In experiments on MoO3 (Pnma), the electron affinity is 6.4 eV. A sheet of molybdenum(VI) oxide-II (1 monolayer) was studied in DFT (PBEsol), where its electron affinity χ equals 6.70 eV.

Experiment gives BN (cubic, F-43m) an electron affinity of -0.3 eV. Within DFT (PBE), a sheet of boron nitride (BN) (P$\bar{6}$m2) (3 layers thick) is found to have an electron affinity χ of 1.32 eV.

The (11$\bar{2}$0) surface of InO$_{3}$Sc (R3c) (8.2 Å thick film) was studied in DFT (PBE), where its electron affinity χ equals 4.54 eV.

The (11$\bar{2}$0) surface of CdMgTe$_{2}$ (R3m) (6.9 Å thick film) was studied in DFT (PBEsol), where its electron affinity χ equals 3.58 eV.